First-principles data

With r2SCAN, we obtain for Rh2Pt4Cu3 (C2/m) a modulus of the Rh atomic spin moment with SO coupling of 0.26 Bohr magnetons.
Calculations on rhombohedral NpOCl (R-3m) with r2SCAN+rVV10 yield a modulus of the Np atomic spin moment with SO coupling of 3.16 Bohr magnetons.
With r2SCAN+rVV10, we obtain for Rb2Cr2UTe6 (C2/m) a modulus of the Cr atomic spin moment with SO coupling of 3.22 Bohr magnetons, a modulus of the U atomic spin moment with SO coupling of 2.04 Bohr magnetons and a net μ_spin (SOC) of 7.94 μB per formula unit.
With r2SCAN+rVV10, we obtain for rhombohedral PuY3Na4Se8 (R-3m) a modulus of the Pu atomic spin moment with SO coupling of 4.62 Bohr magnetons.
With r2SCAN, we obtain for Ti6FeTe2 (P-62m) a modulus of the Fe atomic spin moment with SO coupling of 1.60 Bohr magnetons and a net μ_spin (SOC) of 0.31 μB per formula unit.
Calculations on NH4YbP2O7 (P21/c) with r2SCAN yield a modulus of the Yb atomic spin moment with SO coupling of 0.87 Bohr magnetons and a net μ_spin (SOC) of 0.92 μB per formula unit.
Calculations on Mg2CrPt9 (P4/mmm) with r2SCAN yield a modulus of the Cr atomic spin moment with SO coupling of 3.03 Bohr magnetons.
With r2SCAN+U, we obtain for monoclinic TaCeRa2O6 (C2/m) a modulus of the Ce atomic spin moment with SO coupling of 0.92 Bohr magnetons and a net μ_spin (SOC) of 0.99 μB per formula unit.
Calculations on NaAg2OsCl8 (P2/m) with r2SCAN+rVV10 yield a modulus of the Os atomic spin moment with SO coupling of 1.22 Bohr magnetons.
With r2SCAN, we obtain for Fe2RhPt (P4/mmm) a modulus of the Fe atomic spin moment with SO coupling of 3.34 Bohr magnetons.
With r2SCAN, we obtain for tetragonal Ni2UP2 (I4/mmm) a modulus of the U atomic spin moment with SO coupling of 1.98 Bohr magnetons.
With r2SCAN, we obtain for monoclinic Cm5Re2O12 (C2/m) a Cm spin moment magnitude (with SOC) of 6.17 Bohr magnetons and a modulus of the Re atomic spin moment with SO coupling of 0.48 Bohr magnetons.
Calculations on cubic ReYBa2O6 (Fm-3m) with r2SCAN yield a modulus of the Re atomic spin moment with SO coupling of 0.89 Bohr magnetons and a net μ_spin (SOC) of 1.94 μB per formula unit.
With r2SCAN+rVV10, we obtain for triclinic HgCuNa2Br6 (P1) a modulus of the Cu atomic spin moment with SO coupling of 0.48 Bohr magnetons.
With r2SCAN, we obtain for tetragonal Co2NpGe2 (I4/mmm) a modulus of the Np atomic spin moment with SO coupling of 3.44 Bohr magnetons and a modulus of the Co atomic spin moment with SO coupling of 1.08 Bohr magnetons.
Calculations on orthorhombic EuCaBaSb2 (Cmc21) with r2SCAN+rVV10 yield a modulus of the Eu atomic spin moment with SO coupling of 6.89 Bohr magnetons and a net μ_spin (SOC) of 6.98 μB per formula unit.
With r2SCAN+U, we obtain for rhombohedral HfMnO3 (R-3) a modulus of the Mn atomic spin moment with SO coupling of 4.23 Bohr magnetons.
With r2SCAN, we obtain for monoclinic PuHg2F4 (C2/m) a modulus of the Pu atomic spin moment with SO coupling of 3.56 Bohr magnetons.
With r2SCAN, we obtain for monoclinic Hf2ScCe3P6 (C2/m) a modulus of the Ce atomic spin moment with SO coupling of 0.84 Bohr magnetons.
Calculations on monoclinic WCa2Na3O6 (C2/m) with r2SCAN+U yield a modulus of the W atomic spin moment with SO coupling of 0.42 Bohr magnetons.
Calculations on cubic AmRbO3 (Pm-3m) with r2SCAN yield a modulus of the Am atomic spin moment with SO coupling of 3.81 Bohr magnetons.
Calculations on rhombohedral OsCdMg2O6 (R3) with r2SCAN yield a modulus of the Os atomic spin moment with SO coupling of 0.88 Bohr magnetons and a net μ_spin (SOC) of 1.91 μB per formula unit.
Calculations on rhombohedral Pu3SrK4O12 (R-3) with r2SCAN+U yield a modulus of the Pu atomic spin moment with SO coupling of 1.75 Bohr magnetons and a net μ_spin (SOC) of 5.62 μB per formula unit.
With r2SCAN, we obtain for filled skutterudite Ru4EuSb12 a modulus of the Eu atomic spin moment with SO coupling of 6.83 Bohr magnetons and a net μ_spin (SOC) of 6.35 μB per formula unit.